DFT results

compound; case; functional; remark; N 1s binding energy (referenced to the vacuum level of the adsorbate-free surface, calibrated to one measured line) [eV]; N 1s core-level shift with respect to the substrate line [eV]; N 1s initial-state shift vs. the substrate line [eV]; final-state contribution to the N 1s core-level shift relative to the substrate peak [eV]
β-Si₃N₄(0001) slab terminated by 6.0 NH₂ and 6.0 NH per square nanometer of surface; "surface N atom (bonded to 2 H and Si, and to B of the adsorbate; donating an H bond to N; level with the adsorbate-free surface's top heavy atom) beside intact adsorbed BF3, coverage 0.67 per nm²"; r²SCAN ΔSCF on r²SCAN+rVV10 geometries; its lab check passed, but had no case like this; 403.58; 3.16; 2.15; 1.01